Simulation summary

Q: What does rev-vdW-DF2 give for Sc in place of one Al atom 2.1 Å below the Al/Ni-terminated NiAl(110) surface?
A: The perpendicular height of scandium measured from the outermost atoms of the clean surface is -2.03 Å, the Sc offset from the lattice site is 0.10 Å, the minimum Sc–Ni interatomic distance is 2.48 Å, the minimum Sc–Al interatomic distance is 2.90 Å, the net Bader charge of Sc is 1.33 e and the greatest distance moved by a host atom is 0.16 Å.